First-principles data

gas-phase dissociative ionization e⁻ + TiCl3(dmp) → TiCl2(dmp)⁺ + Cl + 2 e⁻, dmp: 3-dimethylaminopropyl
functional: ωB97M-V//ωB97X-D3(BJ)
remark: not checked against measurements
thermochemical threshold at 0 K: 10.13 eV

Ag in Fm$\bar{3}$m, free-standing 1.19 nm thick (111) film, 5 atomic layers thick, top surface covered by an ordered hydrogen overlayer at 6.9 atoms nm⁻², T = 300 K, current ∥ [1$\bar{2}$1]
functional: r2SCAN
remark: not checked against measurements; the adsorbed layer is unstable against desorbing as molecules
Sharvin conductance per unit width with E$_{F}$ shifted by -0.2 eV: 10.7 G₀/nm
Sharvin conductance per unit width with E$_{F}$ shifted by -0.1 eV: 9.80 G₀/nm
Sharvin conductance per unit width with E$_{F}$ shifted by +0.1 eV: 9.95 G₀/nm
Sharvin conductance per unit width with E$_{F}$ shifted by +0.2 eV: 10.1 G₀/nm

antipolar orthorhombic (Pbca) ZrO2 with Ge on 3.12% of the cation sites and Ti on 3.12% of the cation sites, stress-free, one quasi-random Zr30GeTiO64 cell
functional: HSE06 on r²SCAN+rVV10 geometries
remark: not checked against measurements
energy relative to the polar o-phase (Pca2_1): 12.9 meV per formula unit

α-quartz SiO2 in P3221, interstitial Ir, charge +2, spin 1/2, about C1 symmetry, nucleus: Ir with 5 O at 2.01 to 2.47 Å, part of the defect and with the most spin
functional: HSE06
remark: transition-metal guests' couplings missed their lab check; the orbital term is left out, and may be large; the isotropic part lacks core polarization; in a test radical the isotropic part was over 25% off the all-electron value
anisotropic ¹⁹³Ir hyperfine constant b (A∥ = a + 2b): 16.5 MHz

gaseous SiH(NiPr2), name: (diisopropylamido)hydridosilicon
functional: CCSD(T)//ωB97X-D3(BJ)
remark: not checked against measurements; more diffuse functions might bind the anion more
electron affinity (adiabatic): 0.07 eV
anion vertical detachment energy: 0.11 eV

a C vacancy near the interface of SiO2 on 4H-SiC(11-20), 0.7 Å into the 4H-SiC from interface 1, at a site bonded to 4 Si, Fermi level at the VBM of 4H-SiC, against graphite
functional: r2SCAN
remark: one site in one model; includes a wider rearrangement of the stack; not checked against measurements
defect formation energy in charge state +1: 1.38 eV
defect formation energy in charge state -1: 4.62 eV
defect formation energy in charge state -2: 7.20 eV

the first intermediate in the aqueous cleavage of the Si-Si bond of Si(OH)3-Si(OH)3 (a cluster model of silicon) by water, 3 further explicit waters, in pure water, associative path; at this point: adduct
functional: ωB97M-V/SMD//B3LYP-D4
Si–Si(leaving group) Wiberg bond index: 0.79
IAO charge on the central Si atom: 1.44 e
net atomic charge of the leaving Si from IAO population analysis: 1.42 e

low-density a-InGaZnO$_{4}$ model with ρ = 5.53 g·cm⁻³, O atom (neighbours Zn at 1.90 Å (which has 4 O), Ga at 1.96 Å (6 O), In at 2.09 Å (6 O)), undefected host, quenched structure no. 7, broadening width 1 eV, energies corrected to reproduce the experimental peak in ZnO
functional: r²SCAN with a full core hole
remark: such values missed their lab check; a learned potential made the glass
O K-edge XANES peak energy (peak 5 of 5): 545.9 eV

the gas-phase ligand exchange BBr3 + SiH2Cl2 → BHBr2 + SiHBrCl2
functional: ωB97M-V//ωB97X-D3(BJ)
remark: not checked against measurements
enthalpy change from reactants to products at 298 K: -26.2 kJ/mol
Gibbs free energy change for the reaction at 100 °C and 1 bar: -31.7 kJ/mol
Gibbs free energy change for the reaction at 200 °C and 1 bar: -33.2 kJ/mol
Gibbs free energy change for the reaction at 300 °C and 1 bar: -34.6 kJ/mol
Gibbs free energy change for the reaction at 400 °C and 1 bar: -36.1 kJ/mol

AsGaIn≡As• centre near the interface of Al$_{2}$O$_{3}$ on As-terminated In$_{0.5}$Ga$_{0.5}$As(001), 1.4 Å into the In0.5Ga0.5As from interface 2, the lower As-terminated (001) face of In0.5Ga0.5As against Al2O3, total charge 0, reaction: As-H + H2O → As-OH + H2
functional: r2SCAN
remark: one path at one site in one model; an end point may not be fully relaxed; may include a change elsewhere in the stack; not checked against measurements
energy of the final configuration relative to an isolated uncharged passivated centre and one H$_{2}$O molecule in vacuum: 0.44 eV

layered hexagonal phase of AlN containing magnesium at 8.33% and zirconium at 8.33% of the cation sites, constrained to stay flat, in-plane lattice fixed to that of wurtzite (0001) at -2% biaxial strain, one Al$_{40}$Mg$_{4}$Zr$_{4}$N$_{48}$ special quasirandom structure
functional: PBEsol
remark: not checked against measurements
cell parameter a: 3.119 Å
c-axis lattice parameter: 4.599 Å

reaction Ir(EtCp)(CO)2* → Ir(cyclo[C(CHCH3)CHCHCHCH])(CO)2* + H* on Ir(111)
functional: harmonic transition-state theory on r²SCAN+rVV10//rev-vdW-DF2
remark: the same calculation in rev-vdW-DF2 missed its lab check on barriers; an adsorbate's ring lies on the surface, and has nearly left its metal
log10 k$_{fwd}$ (s⁻¹) at 200 °C: 8.2
log10 k$_{fwd}$ (s⁻¹) at 300 °C: 9.1
log10 k$_{fwd}$ (s⁻¹) at 400 °C: 9.7
log10 of the backward rate constant in site⁻¹ s⁻¹ at 300 °C and unit coverages: 1.2

amorphous ZrO$_{2}$ sandwiched between TiN(001) electrodes with 5.2 additional O atoms/nm², Ti atom (bonded to 5 N at 1.92 to 2.14 Å; 2.2 Å from the defect's centre; 0.3 Å into the electrode from the electrode's outer plane) at an O vacancy (1.9 Å into the amorphous ZrO2 from the electrode's outer plane) in a stack
functional: PBEsol ΔSCF on r²SCAN geometries
remark: atoms' shifts narrowly missed their lab check; one small model of the interface; a lower structure may be missing
Ti 2p core-level shift relative to the same atom in the defect-free structure: -0.62 eV
Ti 2p initial-state shift referenced to the same atom without the defect: -0.51 eV
Ti 2p ΔBE, final-state part (with defect minus without, same atom): -0.11 eV

N vacancy near the interface of SiO2 on Si3N4 (model 2), within a-Si$_{3}$N$_{4}$, 4.9 Å beyond interface 2, first shell of 3 Si
functional: HSE06
remark: one site in one model; a metastable level; the carrier is trapped on other atoms nearby; its rebonding leaves an atom further out short of a bond; this method missed its lab check
mass-weighted distortion ΔQ (+3/+2): 3.6 amu^½ Å

hydroxylated anatase TiO$_{2}$ (001) facet with 4.7 singly coordinated OH groups per nm², C atom (in C11H18OTi; bonded to 3 H and C; one of 5 alike) of the adsorbed product of the step O-H* + O-Ti(C5Me5)(OMe)2* → (O)2Ti(C5Me5)(OMe)* + MeOH (earlier: Ti(C5Me5)(OMe)3 binds at O-H and loses OMe as MeOH), surface coverage 0.78 nm⁻²
functional: PBEsol ΔSCF on r²SCAN+rVV10 geometries
remark: its lab check passed, but had no case like this; the real surface's full reconstruction is left out; the product may have lower forms
binding energy E$_{b}$ of the carbon 1s level with respect to the vacuum level of the surface without adsorbates (calibrated to one measured line): 290.26 eV

a-In-Zn-O (cation ratio In:Zn = 1:5), O atom (bonded to 2 In and 2 Zn; 3.81 Å from the defect) at an O vacancy holding one H (charge +1; as H on metal; the missing O was bonded to 1 In and 3 Zn; nearest metals Zn at 2.1 Å, Zn at 2.2 Å, Zn at 2.4 Å, In at 2.4 Å and Zn at 3.1 Å)
functional: LAK on r²SCAN geometries
remark: such values missed their lab check; a learned potential made the glass; the sign means little, as η is near 1
electric quadrupole coupling constant C_Q of the O-17 nucleus: -2.12 MHz

α-Al$_{2}$O$_{3}$ in R$\bar{3}$c, calcium-carbon pair ($\mathrm{Ca_{Al}}$–$\mathrm{C_{O}}$), net charge -1, spin quantum number 1, approx. C1 local symmetry
functional: r²SCAN on HSE06 geometries
spin population summed over all Al atoms: 0.12 electrons
spin population summed over all C atoms: 1.50 electrons
spin population summed over all Ca atoms: 0.06 electrons
spin population summed over all O atoms: 0.33 electrons

GaN (P63mc) with Sn on 6.25% of the N sites (2.7×10²¹ cm⁻³), periodic array of neutral dopants, at the undoped r2SCAN lattice, no spin-orbit coupling
functional: LAK on r²SCAN geometries
remark: not checked against measurements
total spin moment per impurity: 0.56 μB
Sn local moment: 0.20 μB
magnetic moment on the ligands of Sn: 0.09 μB

amorphous Ga-Zn oxide (Ga:Zn = 1:2), O atom (bonded to 2 Ga and 1 Zn; 2.98 Å from the defect) at an O vacancy with one H 4.0 Å away (charge -1; as H on metal; the missing O was bonded to 1 Ga and 2 Zn; the metals nearest to the vacant site are Zn at 1.4 Å, Zn at 1.7 Å, Ga at 2.1 Å, Ga at 3.1 Å and Zn at 3.2 Å)
functional: r2SCAN
remark: such values missed their lab check; a learned potential made the glass; metals trap two of the electrons, and in HSE06 such forms are almost never as stable as charge +1
electric quadrupole coupling constant C_Q of the O-17 nucleus: 4.88 MHz
η (EFG): 0.51

amorphous In-Ga-Zn oxide (In:Ga:Zn = 3:2:1), O atom (bonded to 3 In and 1 Ga at 1.82 to 2.52 Å), defect-free, quenched sample 4
functional: r²SCAN with semicore states
remark: such values missed their lab check; a learned potential made the glass
electric quadrupole coupling constant C_Q of the O-17 nucleus: 3.57 MHz

monoclinic O$_{2}$Zr, vacancy-gallium pair ($\mathrm{V_{O}}$–$\mathrm{Ga_{Zr}}$), charge +2, spin 1/2, on the O site with 3 Zr at a mean 2.09 Å, about C1 symmetry, nucleus: O with 1 Ga at 1.92 Å and 2 Zr at 2.07 to 2.20 Å, 2.57 Å from the atom with the most spin
functional: r²SCAN on HSE06 geometries
quadrupolar coupling constant χ of oxygen-17: -3.26 MHz
local spin population from Voronoi analysis: 0.093 electrons

germanium adatom on osmium (0001)
functional: r²SCAN+rVV10
remark: not checked against measurements
E$_{ad}$, free-atom reference (negative for exothermic adsorption): -5.266 eV

gas-phase ligand-exchange reaction TiH$_{3}$F + SiH$_{4}$ → TiH$_{4}$ + SiH$_{3}$F
functional: transition-state theory with Eckart tunneling on CCSD(T)//ωB97X-D3(BJ)
remark: not checked against measurements; its basis overbinds saddles with such heavy atoms, so the barrier is probably too low
log10(k$_{∞}$/cm³ molecule⁻¹ s⁻¹) at 100 °C: -26.4
log10(k$_{∞}$/cm³ molecule⁻¹ s⁻¹) at 200 °C: -22.9
log10(k$_{∞}$/cm³ molecule⁻¹ s⁻¹) at 300 °C: -20.8
log10(k$_{∞}$/cm³ molecule⁻¹ s⁻¹) at 400 °C: -19.4

the reaction MoO2Cl2* → MoOCl2* + O* on Si-terminated Mo3Si(110) precovered with 8.9 Si per nm², 1.35 nm² cell
functional: RPBE//rev-vdW-DF2
remark: an adsorbed state may be short-lived
transition-state energy relative to the adsorbed reactant: 0.46 eV

a-In-Zn-O (cation ratio In:Zn = 1:1), In atom (bonded to 5 O at 2.10 to 2.22 Å) (the lower in coupling of 2 such), undefected host, quenched structure no. 7
functional: LAK on r²SCAN geometries
remark: such values missed their lab check, which had only other elements; a learned potential made the glass; the sign means little, as η is near 1
¹¹⁵In NMR quadrupolar coupling parameter C_Q: 180 MHz

the aqueous cleavage of the Si-C bond of SiF3-CH2OH (a cluster model of a low-k film, as made or after a plasma) by OH⁻, 3 further explicit waters, etchant at 1 mol/L, associative path
functional: ωB97M-V/SMD//B3LYP-D4
remark: this method missed its lab check
relative Gibbs energy of the pre-reactive complex (25 °C, separated reactants as zero): 8.1 kJ/mol
Gibbs energy of activation for TS1 measured from the separated reactants (Si-O formation and H transfer, 25 °C): 18.3 kJ/mol
Gibbs free energy of the intermediate (adduct) relative to the separated reactants at 25 °C: -75.7 kJ/mol
Gibbs energy of the second transition state relative to the separated reactants, Si–O forms, Si–C breaks and H transfer, 25 °C: 63.1 kJ/mol
Gibbs energy ΔG of the post-reactive complex relative to the reactants at infinite separation (25 °C): -181.5 kJ/mol

magnesium adatom on gold (111)
functional: PBEsol
remark: the same calculation in r2SCAN+rVV10 missed its lab check on barriers
surface migration energy by the hopping mechanism, easiest direction: 0.057 eV
exchange-mechanism migration barrier of the adatom at the surface: 0.787 eV

fluorinated (110)-oriented rutile SnO$_{2}$ with a surface fluorine concentration of 9.3 atoms nm⁻², reaction Sn* + 4 F* + 2 Si(CH3)3(OCH3)(g) → Sn vacancy + SnF2(OCH3)2(g) + 2 SiF(CH3)3(g) at a top Sn atom (originally bonded to 5 O and 1 F), cell area 1.29 nm²
functional: HSE06-D3(BJ)//r²SCAN+rVV10
remark: r2SCAN+rVV10 missed its lab check on which materials etch; sensitive to the slab's thickness
net reaction energy per atom removed: 5.16 eV

pre-reactive complex for gas-phase ligand exchange between Ta(CH$_{3}$)$_{2}$Br$_{3}$ and Al(CH$_{3}$)$_{3}$ to form Ta(CH$_{3}$)$_{3}$Br$_{2}$ and Al(CH$_{3}$)$_{2}$Br, in the singlet electronic state
functional: PW6B95-D3(BJ)//ωB97X-D3(BJ)
remark: not checked against measurements
ΔH_298 with respect to the isolated reactants: -33.0 kJ/mol

SiH$_{3}$ adsorbate on the NiSi(111) slab with mixed Ni–Si termination and a pre-existing Ni adlayer of 7.8 atoms/nm², A = 1.16 nm²
functional: rev-vdW-DF2
remark: an adsorbed state may be short-lived
q$_{ads}$ (Bader): 0.10 e
work-function difference between the surface with and without the adsorbate: 0.04 eV
highest-frequency harmonic mode of the adsorbate: 2130 cm⁻¹

subsurface interstitial O under the ferromagnetic Co(0001) surface, the most weakly bound atom of an adsorbed layer of 4.2 O atoms/nm² (2 per cell), with the others left on the surface, most stable site up to 2.15 Å deep
functional: rev-vdW-DF2
O z-coordinate relative to the top atoms of the clean slab (positive towards vacuum): -0.69 Å
minimum O–Co interatomic distance: 1.79 Å
nearest-neighbor O–O distance between this atom and the rest of the layer: 3.59 Å
net charge on oxygen (Bader partitioning): -1.06 e
net change in the slab magnetic moment: -0.7 μB

gas-phase ion-pair formation e⁻ + La(NMe2)2(OH) → La(NMe2)(OH)⁺ + NMe2⁻ + e⁻
functional: r²SCAN-D4//ωB97X-D3(BJ)
remark: not checked against measurements
thermochemical threshold at 0 K: 7.39 eV